Computed values

We ran LAK on Ca2Rh3Al [R-3m] and found that its N(E) within ~0.2 eV of E_F is 0.439 states/eV per atom.

We ran rVV10 on LaBr2 [R3m, no. 160] (+2.4% biaxial strain in the (0001) plane, other dimensions held) (remark: doubtful: the average over energy may be far from the value at the Fermi level itself, and can even change the other way) and found that its N(E) within ~0.2 eV of E_F is 1.573 states/eV per atom.

We ran WC on Pt [I4/mmm] and found that its N(E) within ~0.2 eV of E_F is 1.129 states/eV per atom and its average band velocity magnitude at E_F is 6.552 10⁵ m/s.

We ran PBEsol on CaAl2La [Fm-3m, no. 225] and found that its N(E) within ~0.2 eV of E_F is 0.727 states/eV per atom, its average band velocity magnitude at E_F is 4.400 10⁵ m/s, its VRH shear modulus G is 32.01 GPa, its polycrystalline Young's modulus (Hill) is 78.41 GPa, its elastic stiffness c11 is 66.81 GPa and its elastic stiffness c12 is 37.80 GPa.